Computed values

We ran MS0 on a neutral Ga-on-As antisite (site 3 of 3) in Ga4Al2As3Sb3 (space group P3m1) (36-atom cell, from the pure elements) (remark: doubtful: it includes the strain energy of another functional's geometry) and found that its formation energy is 2.6 eV.
We ran DFT-r2SCAN on neutral Nb(Hf) (site 3 of 3) in hafnium niobium titanium carbide Hf3Nb3TiC7 (space group Cm, #8) (42-atom cell, from the pure elements) and found that its formation energy is 0.9 eV.
We ran DFT-PBEsol on intermetallic Pt5Ag3 (space group C2/m, #12) and found that its density of states within about 0.4 eV of the Fermi level is 0.935 states/eV per atom.
We ran Stillinger-Weber (force field) on the (010) surface of CdZn3S3Se (space group Cm) (9.8 Å film) and found that its surface energy is 1.0 J/m2.
We ran DFT-r2SCAN on the (010) surface of PtAg (space group Pmmn) (7.1 Å film) and found that its work function is 5.0 eV.
We ran rVV10 on a neutral Nb interstitial in NiNb2S6 (space group C2/m) (27-atom cell, from the pure elements) and found that its formation energy is -0.8 eV.
We ran DFT (LDA) on the (001) surface of yttrium germanide Y2Ge3 (space group Immm, #71) (4.2 Å film) and found that its density of states within about 0.2 eV of the Fermi level is 1.096 states/eV per atom.
When the (0001) surface of hexagonal Gd2O3 (space group P-3m1) (17.5 Å film) is calculated with DFT-PBEsol, the largest spin moment on one atom is 6.778 μB.